gas-phase dissociative electron attachment e⁻ + RuCp(allyl)(CO) → Ru(allyl)(CO) + Cp⁻ / ωB97M-V//ωB97X-D3(BJ) (remark: not checked against measurements) / thermochemical threshold energy at 0 K: 2.50 eV
loss of H⁻ from BH2(SiH3) on gas-phase electron attachment to leave neutral BH(SiH3) / CCSD(T)//ωB97X-D3(BJ) (remark: not checked against measurements) / thermochemical threshold energy at 0 K: 3.57 eV
gas-phase dissociative electron attachment e⁻ + GeMe(OMe) → Ge(OMe)⁻ + CH3 / B2GP-PLYP-D3(BJ)//ωB97X-D3(BJ) (remark: not checked against measurements) / thermochemical threshold energy at 0 K: 2.13 eV
gas-phase ion-pair formation e⁻ + Si(CH2Ph)(OMe)3 → Si(OMe)3⁺ + CH2Ph⁻ + e⁻ / PBE0-D3(BJ)//ωB97X-D3(BJ) (remark: not checked against measurements) / thermochemical threshold energy at 0 K: 8.82 eV
gas-phase dissociative electron attachment e⁻ + ZrCl4(py) → ZrCl3(py)⁻ (rearranged) + Cl, py: pyridine / B2GP-PLYP-D3(BJ)//ωB97X-D3(BJ) (remark: not checked against measurements) / thermochemical threshold energy at 0 K: 2.49 eV
dissociative electron attachment to gas-phase SnFCl2 yielding SnFCl⁻ + Cl / PBE0-D3(BJ)//ωB97X-D3(BJ) (remark: not checked against measurements) / thermochemical threshold energy at 0 K: 0.41 eV
electron-induced dipolar dissociation of gaseous ZrCl2I into Cl⁻ and ZrClI⁺ / CCSD(T)//ωB97X-D3(BJ) (remark: not checked against measurements) / thermochemical threshold energy at 0 K: 8.84 eV
loss of Cl⁻ from SnCl(OH)3 on gas-phase electron attachment to leave neutral Sn(OH)3 / CCSD(T)//ωB97X-D3(BJ) (remark: not checked against measurements) / thermochemical threshold energy at 0 K: 0.27 eV
gas-phase dissociative electron attachment e⁻ + BEtCl2 → BCl2⁻ + C2H5 / PBE0-D3(BJ)//ωB97X-D3(BJ) (remark: not checked against measurements) / thermochemical threshold energy at 0 K: 3.08 eV
In(OH)2⁺ + Cl + 2e⁻ channel in electron ionization of gaseous InCl(OH)2 / ωB97M-V//ωB97X-D3(BJ) (remark: not checked against measurements) / thermochemical threshold energy at 0 K: 11.48 eV
gas-phase dissociative ionization e⁻ + MeNHNH2 → N2H3 + CH3⁺ + 2 e⁻, parent molecule: methylhydrazine / CCSD(T)//ωB97X-D3(BJ) / thermochemical threshold energy at 0 K: 12.56 eV
gas-phase dissociative attachment (e + Ir(CO)(PF3) → PF3 + Ir(CO)⁻) / CCSD(T)//ωB97X-D3(BJ) (remark: not checked against measurements; includes a large, rough spin-orbit shift) / thermochemical threshold energy at 0 K: 0.39 eV
the gas-phase dissociative ionization e⁻ + NbFCl4 → NbFCl3⁺ + Cl + 2 e⁻ / B2GP-PLYP-D3(BJ)//ωB97X-D3(BJ) (remark: not checked against measurements) / thermochemical threshold energy at 0 K: 10.93 eV
gas-phase dissociative ionization e⁻ + HfCp2(NH2) → HfCp(NH2)⁺ + Cp + 2 e⁻ / r2SCAN-D4//ωB97X-D3(BJ) (remark: not checked against measurements) / thermochemical threshold energy at 0 K: 10.50 eV
the gas-phase dissociative electron attachment e⁻ + SbCl2(OMe) → SbCl2 + OCH3⁻ / PBE0-D3(BJ)//ωB97X-D3(BJ) (remark: not checked against measurements) / thermochemical threshold energy at 0 K: 1.55 eV
gas-phase dissociative electron attachment e⁻ + tBuNHNH2 → (CH3)2CNHNH2⁻ (as loosely held pieces) + CH3, parent molecule: tert-butylhydrazine / PBE0-D3(BJ)//ωB97X-D3(BJ) (remark: not checked against measurements) / thermochemical threshold energy at 0 K: 2.02 eV